Crystal; Case; Functional; Remark; Absolute IR intensity A per cell (E-field perpendicular to the surface) [km/mol]
(101)-oriented alpha-cristobalite SiO2 with 4.9 Q3 Si-OH surface sites per nm²; "band of the O-H stretch of weakly hydrogen-bonded OH bonded to Si (the higher in wavenumber of 2 such; 2 modes per cell) at the reacting site before the step O-H* + SiMe3(OMe) → O-SiMe2(OMe)* + CH4, simulation cell of 1.6 nm²"; r²SCAN+rVV10; not checked against measurements; 7.8